Compound  Space group  Functional  Remark  Ni3ZnO7–Ni3CdO7 mixing energy (R-3 endmembers as reference) [meV per atom]
ordered Ni3Zn0.5Cd0.5O7  No. 146  vdW-DF-C09  doubtful: it includes the strain energy of another functional's geometry  14.05